Calculated properties

According to r2SCAN+rVV10, a shorted capacitor of polar (Pca21) ZrO2 (111) between Ru(0001) electrodes (6 cation planes thick, hcp Ru strained to fit the film, abrupt single-domain model, polarization counted from cubic fluorite, polarized from bottom to top, with one O vacancy just under cation plane 2 from the bottom (by its place in the cubic fluorite), on a site that is threefold in the bulk, one per 46 Å², neutral cell, planes counted from the interface that the polarization points away from) (remark: not checked against measurements; the defect may be spread over several sites) has an avg. cation Bader charge, cation plane no. 1 of 2.51 e, an avg. cation Bader charge, cation plane no. 2 of 2.67 e, an avg. cation Bader charge, cation plane no. 3 of 2.68 e, an avg. cation Bader charge, cation plane no. 4 of 2.68 e, an avg. cation Bader charge, cation plane no. 5 of 2.68 e and an avg. cation Bader charge, cation plane no. 6 of 2.52 e.
According to r2SCAN+rVV10, a wurtzite Al0.86B0.14N(0001) capacitor with short-circuited Al(111) electrodes (single-domain ordered alloy film of 8 cation planes, less abundant cation in zigzag chains, atomically sharp contacts to fcc aluminum strained to the film, first plane at the interface P points away from) (remark: not checked against measurements; the electrode is strained by up to 5.2%; an electrode reconstructed) has an avg. cation Bader charge, cation plane no. 1 of 2.36 e, an avg. cation Bader charge, cation plane no. 2 of 2.37 e, an avg. cation Bader charge, cation plane no. 3 of 2.36 e, an avg. cation Bader charge, cation plane no. 4 of 2.36 e, an avg. cation Bader charge, cation plane no. 5 of 2.36 e and an avg. cation Bader charge, cation plane no. 6 of 2.36 e.
According to r2SCAN+rVV10, a shorted capacitor of wurtzite Al0.67Sc0.33N (0001) between Mo(110) electrodes (8 cation planes thick, ordered alloy with zigzag chains of the rarer cation, bcc Mo strained to fit the film, abrupt single-domain model, polarized from bottom to top, with one N vacancy in the layer of cation plane 4 from the bottom, one per 83 Å², neutral cell, planes counted from the interface that the polarization points away from) (remark: not checked against measurements) has an avg. cation Bader charge, cation plane no. 1 of 2.18 e, an avg. cation Bader charge, cation plane no. 2 of 2.23 e, an avg. cation Bader charge, cation plane no. 3 of 2.22 e, an avg. cation Bader charge, cation plane no. 4 of 2.06 e, an avg. cation Bader charge, cation plane no. 5 of 2.22 e and an avg. cation Bader charge, cation plane no. 6 of 2.22 e.
According to r2SCAN+rVV10, the short-circuited Rh/o-Hf0.5Zr0.5O2/Rh heterostructure (polar Pca2_1 phase, all layers (111)-oriented) (6 cation planes thick, ordered alloy, fcc Rh strained to fit the film, abrupt single-domain model, polarization counted from cubic fluorite, polarized from bottom to top, with one O vacancy just above cation plane 4 from the bottom (by its place in the cubic fluorite), on a site that is threefold in the bulk, one per 45 Å², neutral cell, planes counted from the interface that the polarization points away from) (remark: not checked against measurements; the defect may be spread over several sites) has an avg. cation Bader charge, cation plane no. 1 of 2.57 e, an avg. cation Bader charge, cation plane no. 2 of 2.68 e, an avg. cation Bader charge, cation plane no. 3 of 2.68 e, an avg. cation Bader charge, cation plane no. 4 of 2.67 e, an avg. cation Bader charge, cation plane no. 5 of 2.67 e and an avg. cation Bader charge, cation plane no. 6 of 2.51 e.
According to r2SCAN+rVV10, a wurtzite-type Al0.67Sc0.33N(0001) capacitor with Ti-terminated TiN(111) electrodes at zero bias (8 cation planes thick, ordered alloy with zigzag chains of the rarer cation, rock-salt TiN strained to fit the film, single domain, with 1/3 O added for each outermost cation at its top interface, polarized toward the top interface, planes counted from the interface that the polarization points away from) (remark: not checked against measurements; the electrode is strained by up to 5.6%) has an avg. cation Bader charge, cation plane no. 1 of 2.14 e, an avg. cation Bader charge, cation plane no. 2 of 2.23 e, an avg. cation Bader charge, cation plane no. 3 of 2.23 e, an avg. cation Bader charge, cation plane no. 4 of 2.22 e, an avg. cation Bader charge, cation plane no. 5 of 2.22 e and an avg. cation Bader charge, cation plane no. 6 of 2.22 e.
According to r2SCAN+rVV10, a ferroelectric o-phase (Pca21) ZrO2 (001) layer between two grounded W (110) contacts (8 cation planes thick, bcc W strained to fit the film, abrupt single-domain model, polarization counted from cubic fluorite, with 1/2 F added for each outermost cation at its top interface, polarized toward the top interface, planes counted from the interface that the polarization points away from) (remark: not checked against measurements) has an avg. cation Bader charge, cation plane no. 1 of 2.46 e, an avg. cation Bader charge, cation plane no. 2 of 2.68 e, an avg. cation Bader charge, cation plane no. 3 of 2.68 e, an avg. cation Bader charge, cation plane no. 4 of 2.68 e, an avg. cation Bader charge, cation plane no. 5 of 2.68 e and an avg. cation Bader charge, cation plane no. 6 of 2.68 e.